We ran r2SCAN on Cu₂GeF₆ in No. 136 and found that its interband part of Im ε(ω) at a photon energy of 0.5 eV is 0.97, its interband part of Im ε(ω) at a photon energy of 0.75 eV is 0.93, its interband part of Im ε(ω) at a photon energy of 1 eV is 0.90, its interband part of Im ε(ω) at a photon energy of 1.25 eV is 0.89, its interband part of Im ε(ω) at a photon energy of 1.5 eV is 0.90 and its interband part of Im ε(ω) at a photon energy of 2 eV is 0.92.
We ran r2SCAN on Y₃Sc in No. 25 and found that its plasma frequency is 2.65 eV, its rms electron group velocity at E_F is 3.07 ×10⁵ m/s, its figure of merit ρ_0λ is 22.7 ×10⁻¹⁶ Ω m², its plasma frequency along the direction where it is lowest is 2.11 eV, its Drude plasma energy (maximum over directions) is 3.27 eV and its ρλ product along the best axis is 15.8 ×10⁻¹⁶ Ω m².
When FrBa₂Cr₂F₁₁ in No. 139 is calculated with r²SCAN+U shifted to the HSE06 gap, the ordinary index n_o at 589 nm (E ⊥ c) is 1.53 and the index of refraction along c at a wavelength of 589 nm is 1.52.
When Fr₂MoBr₆ in No. 225 is calculated with r²SCAN+U+rVV10, the average Fr Bader charge is 0.86 e, the average Mo Bader charge is 1.73 e and the average Br Bader charge is -0.58 e.
We ran r2SCAN on Y₃Mg₃Ir₂Ag in No. 189 and found that its absorption cross section per unit volume of a small sphere in water from 400 to 700 nm is 17 μm²/μm³ and its absorption cross section per unit volume of a small sphere in water from 700 to 1350 nm is 5.2 μm²/μm³.
When Ca₆Pd₂N in No. 14 is calculated with r2SCAN, the magnetisation μ_0M is 0.015 T and the spin polarization ratio at the Fermi level is -10 %.
We ran r2SCAN on Sc₂Zn₃Ga in No. 25 and found that its plasma frequency is 4.93 eV, its rms electron group velocity at E_F is 5.65 ×10⁵ m/s, its figure of merit ρ_0λ is 12.0 ×10⁻¹⁶ Ω m², its plasma frequency along the direction where it is lowest is 3.88 eV, its Drude plasma energy (maximum over directions) is 6.20 eV and its ρλ product along the best axis is 8.39 ×10⁻¹⁶ Ω m².
When BaCu₂ZrS₄ in No. 23 is calculated with r2SCAN, the mean Ba Bader volume is 27.5 Å^3, the mean Cu Bader volume is 16.1 Å^3, the mean Zr Bader volume is 14.4 Å^3 and the mean S Bader volume is 29.4 Å^3.
When Y₂NiRuO₆ in No. 14 is calculated with r²SCAN+U shifted to the HSE06 gap, the long-wavelength limit of the optical refractive index n_∞ is 2.32, the clamped-ion dielectric permittivity ε(∞) is 5.39, the index of refraction at 589 nm is 2.60, the Δn(λ → ∞) is 0.086, the 589 nm birefringence is 0.713 and the absorption threshold for vertical transitions at α = 1 μm⁻¹ is 1.94 eV.
When NiPt4Ga in Cmmm is calculated with r2SCAN, the nickel site moment is 0.94 Bohr magnetons.
When Y₃Ni₇B₂ in No. 166 is calculated with r2SCAN, the absorption cross section per unit volume of a small sphere in water from 400 to 700 nm is 16 μm²/μm³ and the absorption cross section per unit volume of a small sphere in water from 700 to 1350 nm is 5.0 μm²/μm³.
When BaSr₂Ag₂Sn₂ in No. 166 is calculated with HSE06, the computed E_g is 0.0 eV.
When BaMgAu₂Al in No. 119 is calculated with r2SCAN, the shear modulus μ is 15.5 GPa, the Young modulus is 42.4 GPa, the Poisson's ratio (μ) is 0.37, the density ρ is 8.03 g/cm3, the modulus of hydrostatic compression is 52.4 GPa and the universal elastic anisotropy index is 1.5.
When Pd₁₄AlSn in No. 123 is calculated with r2SCAN, the number of electrons in occupied 5p states per Sn atom is 2.4 and the barycentre of the filled part of the Sn 5p band referenced to the Fermi energy is -4.39 eV.
When SrGa in No. 63 is calculated with r2SCAN, the mean interband ε″ (800–2500 nm) is 17.
When Y₂TiPt₃Si₄ in No. 115 is calculated with r2SCAN, the E_f is -1.1 eV atom⁻¹.
When Cs₂GaCrF₆ in No. 225 is calculated with HSE06, the computed direct band gap is 5.07 eV.
When La₄NiCo₃O₁₂ in No. 2 is calculated with r²SCAN+U, the shear modulus μ is 74.9 GPa, the Young modulus is 195 GPa, the Poisson's ratio (μ) is 0.30, the density ρ is 7.10 g/cm3, the modulus of hydrostatic compression is 164 GPa and the universal elastic anisotropy index is 0.12.
When RhAgZn6 in Pmm2 is calculated with r2SCAN, the R(450 nm) is 51 %, the R(550 nm) is 56 %, the R(633 nm) is 62 % and the R(650 nm) is 63 %.
We ran r2SCAN on LaCrAl₄ in No. 51 and found that its number of electrons in occupied 5d states per La atom is 2.4, its barycentre of the filled part of the La 5d band referenced to the Fermi energy is -2.31 eV, its number of electrons in occupied 4f states per La atom is 0.2, its barycentre of the filled part of the La 4f band referenced to the Fermi energy is -1.39 eV, its number of electrons in occupied 3d states per Cr atom is 5.3 and its barycentre of the filled part of the Cr 3d band referenced to the Fermi energy is -2.06 eV.
When VOF₂ in No. 5 is calculated with r²SCAN+U shifted to the HSE06 gap, the absorption threshold for vertical transitions at α = 1 μm⁻¹ is 3.60 eV, the computed absorption onset energy minus bandgap is 0.65 eV, the absorption threshold for vertical transitions at α = 10 μm⁻¹ is 3.77 eV, the direct contribution to the absorption coefficient at 589 nm is 0.00 per μm and the ideal solar cell efficiency η (thickness L = 0.5 μm, direct absorption) is 2.0 %.
We ran r2SCAN on Mn₆RuPt in No. 123 and found that its shear modulus μ is 79.1 GPa, its Young modulus is 197 GPa, its Poisson's ratio (μ) is 0.24, its density ρ is 9.20 g/cm3, its modulus of hydrostatic compression is 127 GPa and its universal elastic anisotropy index is 1.2.
When La₈Co₃Pd₂ in No. 12 is calculated with r2SCAN, the mean La Bader volume is 30.2 Å^3, the mean Co Bader volume is 26.2 Å^3 and the mean Pd Bader volume is 35.4 Å^3.
When Ti₂V₃Ni in No. 166 is calculated with r2SCAN, the unscreened intraband plasma energy is 3.21 eV, the minimum unscreened plasma energy over polarizations is 2.71 eV, the lowest-energy plasmon is 17.96 eV, the −ε′/ε″ (633 nm) is 0.20, the solar-weighted absorptance of an optically thick sample is 36 % and the light transmittance τ_v of a 10 nm layer is 19 %.